Computed values

| compound | space group | theory | remark | energy of mixing ΔE_mix (reference states: ZrN and InN, both in space group Fm-3m) [meV/atom] |
|---|---|---|---|---|
| ZrInN2 (zirconium indium nitride) | P4/mmm, No. 123 | r2SCAN | doubtful: it includes the strain energy of another functional's geometry | 180.6 |